Formula, Functional, Remark, log10 of the rate constant of the forward reaction in s⁻¹ at 200 °C, log10 of the rate constant of the forward reaction in s⁻¹ at 300 °C, log10 of the rate constant of the forward reaction in s⁻¹ at 400 °C, log10 of the backward rate constant in site⁻¹ s⁻¹ at 300 °C and unit coverages
cyclo[CH2CH2CH2CH2CH2CH]* → cyclo[CH2CH2CH2CH2CHCH]* + H* on Ru(10-11), harmonic transition-state theory on optB88-vdW//rev-vdW-DF2, the same calculation in rev-vdW-DF2 missed its lab check on barriers, 10.6, 11.2, 11.5, 5.7